Computed values

Crystal & Symmetry & Theory & Remark & E$_{mix}$ (ref. BaSnO$_3$ and BaTaO$_3$, both Pm$\bar{3}$m) [meV atom⁻¹] \\
\hline
cubic Ba$_2$O$_6$SnTa & Fm$\bar{3}$m & r2SCAN & doubtful: the cell and its end members may not have kept one structure & 20.09 \\